Task: estimate the r2SCAN molecular dynamics result for the recoil ejection of N from the surface of bare TiN(111), ending in Ti (primary knock-on atom N, 1.14 Å deeper than the outermost atom, 6 N–Ti bonds to the slab, directed along the normal toward vacuum, 0.93 nm² cell, 0 K) (remark: not checked against measurements; r2SCAN probably overstates the slab's magnetism; it probably has to squeeze past another atom).
Answer: critical recoil energy 9.47 eV and recoil threshold in units of the frozen-atom removal energy 1.09

Task: estimate the r2SCAN-D4/SMD//B3LYP-D4 with no outer waters result for the aqueous equilibrium [NbO(OH)3(H2O)2] + C10H16N2O8 ⇌ [NbO(C10H13N2O8)(H2O)] + 4 H2O (ligand, in any protonation state: ethylenediaminetetraacetate) (remark: not checked against measurements, and ωB97M-V/SMD's mean absolute error on binding constants is 9.3 log units).
Answer: log_10 K (25 °C) 13.0

Q: What does PBEsol give for the band of the antisymmetric La-O stretch of O bonded to Hf and three La (one mode per cell) at the reacting site after the step O-H* + O-HfCl3* → (O)2HfCl2* + HCl (earlier: HfCl4 binds at O-H and loses Cl as HCl) on hydroxylated hexagonal La2O3(0001), with 10.0 OH per nm² (1.2 nm² cell) (remark: such values missed their lab check in r2SCAN+rVV10; one of several forms of this termination; the product may have lower forms)?
A: The harmonic frequency is 480 cm-1.

Task: estimate the HSE06 result for an N atom (bonded to 3 Si at 1.72 to 1.91 Å; 1.9 Å from the defect's centre; 5.0 Å into the amorphous Si3N4 from the other interface) at a Si dangling bond (backed by three N) (charge -1; 6.9 Å into the amorphous Si3N4 from the interface) in a stack of SiO2 on Si3N4 (remark: one small model of the interface).
Answer: ground-state IAO charge of N -1.10 e

Q: What does RPBE//rev-vdW-DF2 give for CH3CH(CH3)OH adsorbed on Mo(110) precovered with 2.9 (CH3)3CN per nm² (1.75 nm² cell) (remark: the same calculation in rev-vdW-DF2 missed its lab check on clean surfaces)?
A: The binding energy to the surface (negative if bound) is 0.95 eV.

Task: estimate the TASK result for an interface-adjacent O vacancy for o-HfO2(100) on a-Al2O3 (interface 2, depth 5.1 Å into a-Al2O3, 3 aluminum neighbors) (remark: one site in one model; a metastable level in HSE06; a lower structure may be missing; the same calculation in HSE06 missed its lab check).
Answer: trap level Et(+2/+1) referenced to EV of orthorhombic HfO2 2.64 eV

Task: estimate the RPBE//rev-vdW-DF2 result for the reaction CCHC* → CHC* + C* on Rh(111) precovered with 4.0 C per nm² (1.01 nm² cell) (remark: not checked against measurements; the layer rearranges into a higher form than its reference, and a lower one may exist).
Answer: reaction energy relative to isolated adsorbed species, without coadsorbate interactions 0.65 eV

Q: What does PBEsol on HSE06 geometries give for a Sn dopant on a P site (Sn_P) in gallium monophosphide (charge 0, spin 1/2, about C1 symmetry, nucleus: P with 4 Ga at 2.34 to 2.37 Å, 3.91 Å from the atom with the most spin) (remark: the isotropic part lacks core polarization; in a test radical the isotropic part was over 25% off the all-electron value)?
A: The isotropic component of the phosphorus-31 hyperfine tensor is 35.1 MHz and the dipolar ³¹P hyperfine coupling T (A∥ = A_iso + 2T) is 20.9 MHz.

Task: estimate the r2SCAN+rVV10 result for one Kr atom in amorphous LaAlO3 network (at one supercell's bottleneck, with a closest Kr–O contact of 2.56 Å and its centre 1.81 Å from the nearest atom of the empty host) (remark: not checked against measurements; a learned potential made the glass; bonds of the glass change; what the saddle joins is unconfirmed; the barrier is only a lower bound for its path; a lower path may be missing).
Answer: permeation barrier (highest point on the lowest-barrier path through the glass, relative to the free gas) 3.30 eV, diffusion barrier (highest point on the lowest-barrier path through the glass, relative to the lowest-energy site) 2.27 eV and ZPE correction to the activation energy of permeation 0.02 eV

Q: What does r2SCAN on HSE06 geometries give for a Tc dopant on an Al site (Tc_Al) in corundum (aluminium oxide) (charge +1, spin 3/2, about C3 symmetry, nucleus: Al with 6 O at 1.82 to 2.05 Å, 2.72 Å from the atom with the most spin)?
A: The ²⁷Al quadrupolar coupling constant is 5.88 MHz and the N↑ − N↓ in the atom's Voronoi cell is 0.002 electrons.

Task: estimate the rev-vdW-DF2 result for F substituting for one Ru atom at a depth of 0.3 Å in Ru(10-11) (fluorine relaxes away from the ideal site) (remark: this method missed its lab check on pure metals).
Answer: formation energy of substitutional F on the Ru site relative to HF(g) − 1/2 H2(g) and Ru(s) 0.52 eV and E_seg (vs. equivalent site 4.4 Å deep, negative when this site is preferred) -3.94 eV

Q: What does r2SCAN give for Cu on Ga's site next to Si on Ga's site in zinc-blende GaAs (F-43m) (charge -1, Cs symmetry, local vibrational mode: the 2nd highest of 3)?
A: The harmonic vibrational frequency is 363 cm-1, the harmonic frequency calculated in the 64-atom host supercell with one k-point is 364 cm-1 and the wavenumber ν̃ in the harmonic approximation (Si-30 replacing Si-28 on the defect's Si site) is 353 cm-1.

Q: What does PBEsol give for Ni3Sn4 (C2/m) (Ni3Sn4-type, b < c < a, β = 105°, tensile σ along [001], all other σij = 0) (remark: not checked against measurements)?
A: The engineering tensile strain at peak stress is 10 %.

Task: estimate the r2SCAN result for interstitial N adjacent to an Al vacancy defect (N_i–Vac_Al) in Al5W (P6322) (vacancy on Al Wyckoff site 2d) (remark: probably only metastable against splitting into two defects).
Answer: ΔV_rel, 216-site supercell 2.0 Å^3, shortest defect–Al distance 1.90 angstrom and distance from the N defect atom to the center of the vacant site 2.13 angstrom

Task: estimate the HSE06 on r2SCAN geometries result for an O atom (bonded to 2 In and 1 Zn; 3.08 Å from the defect) at an O vacancy with one H 2.1 Å away (charge -1; as H on metal; the missing O was bonded to 1 Ga and 3 Zn; the metals nearest to the vacant site are Ga at 1.7 Å, Zn at 1.8 Å, Zn at 2.0 Å, Zn at 2.6 Å and Zn at 2.7 Å) in amorphous InGaZnO4 (cooled at 270 K/ps) (remark: such values missed their lab check; a learned potential made the glass; it may ionize in a larger cell; metals trap two of the electrons, and in HSE06 such forms are almost never as stable as charge +1; includes a lasting rearrangement of the glass).
Answer: C_Q(¹⁷O) 4.96 MHz

Task: estimate the r2SCAN result for Si-substituted Ti site in an a-HfO2 layer stack contacted by TiN(001) electrodes (interface 1, first electrode layer from the oxide, 5 nitrogen and 1 oxygen neighbours, N = 8.6×10¹³ cm⁻²) (remark: one site in one model; not checked against measurements).
Answer: formation energy with electrons exchanged at the electrode Fermi level and atoms exchanged with silicon and hcp titanium 3.81 eV

Task: estimate the RPBE result for near-interfacial V_O in an amorphous Al2O3/SiO2 bilayer, both layers amorphous (0.9 Å into the amorphous SiO2 from interface 1, total charge 0, reaction: Si-Si + H2O → Si-OH + H-Si) (remark: one path at one site in one model; an end point may not be fully relaxed; not checked against measurements).
Answer: energy of the initial state with respect to the neutral site plus free H2O 0.26 eV

Q: What does LAK on r2SCAN geometries give for an In atom (bonded to 6 O; 2.51 Å from the defect) at interstitial H (charge -1; as H on metal; nearest metals In at 1.8 Å, In at 2.3 Å, In at 2.5 Å, In at 3.1 Å and In at 3.1 Å) in amorphous In-Zn-O with In:Zn = 5:1 (remark: such values missed their lab check, which had only other elements; a learned potential made the glass; usually not the lowest form at this charge; includes a lasting rearrangement of the glass)?
A: The ¹¹⁵In nuclear quadrupole coupling constant (C_Q) is 264 MHz.

Task: estimate the harmonic transition-state theory on rev-vdW-DF2 result for the elementary step CO2* → CO* + O* at the Si/Ti-terminated (0001) surface of Ti5Si3 (remark: this method missed its lab check on barriers; the program warned about an electronic state; an adsorbed atom has sunk below the surface; the saddle is mainly another motion than the bond's breaking).
Answer: common logarithm of the rate constant of the back reaction in s⁻¹ per site, at 300 °C and unit coverages -18.6

Task: estimate the PBEsol result for the band of the symmetric Si-C stretch of CH3 bonded to Si (one mode per cell) at the reacting site after the step SiMe3(NMe2) → SiMe3* + NMe2* on Ag(111) with no preadsorbed species (1.2 nm² per periodic cell) (remark: such values missed their lab check in r2SCAN+rVV10; the product may have lower forms).
Answer: harmonic frequency 597 cm-1

Q: What does a mean-field microkinetic model on RPBE//rev-vdW-DF2 (worse than guessing on published processes) give for thermal atomic layer deposition of W on W(110) using W((CH3)3CN)2(N(CH3)2)2 followed by SiH(CH3)3 (doses: 10 Pa for 2 s then 100 Pa for 10 s, with 5 s purges) (remark: this model missed its lab check; the model has no sink for the precursor's carbon, so any that stays limits growth; no growth of W, with solid C favoured; that may be false, as this functional puts deposition too far uphill)?
A: The net W growth per cycle at 100 °C is 0.00 atoms/nm², the net W growth per cycle at 200 °C is 0.00 atoms/nm², the net W growth per cycle at 300 °C is 0.00 atoms/nm² and the net W growth per cycle at 400 °C is 0.00 atoms/nm².

Q: What does RPBE//r2SCAN+rVV10 give for the reaction WF5* → WF4* + F* (further dissociation; following WF6 → WF5* + F*; the grafted W is bonded to four Al of the surface) on bare Al(111) facet (in-plane supercell area 1.10 nm²) (remark: not checked against measurements; the starting surface has a lower form)?
A: The barrier height with respect to the start of the path is -0.01 eV and the reverse reaction barrier is 0.22 eV.

Q: What does r2SCAN on r2SCAN+rVV10 geometries give for a C atom (bonded to O and 3 C) of intact adsorbed tBuOH on HfO2(-111) (monoclinic, hydroxylated, 2.3 terminal OH nm⁻² + 2.3 bridging OH nm⁻²) (θ = 0.76 nm⁻²)?
A: The ground-state q_Bader(C) is 0.48 e, the final-state Bader charge of C, including the core-hole charge is -0.57 e and the increase in the adsorbate's Bader electron population with the core hole (an overestimate of the charge transfer) is 0.11.

Task: estimate the RPBE on r2SCAN geometries result for dissolved Sn in rhodium monosilicide (Pnma) (Δμi ≤ 0 and vacancy E_f ≥ 0 as the only bounds on the rich limits, no limits from other compounds) (remark: not checked against measurements).
Answer: activation energy for interstitial diffusion at equilibrium under Rh-rich conditions, referenced to the most stable site 5.60 eV and activation energy for interstitial diffusion at equilibrium under Si-rich conditions, referenced to the most stable site 4.02 eV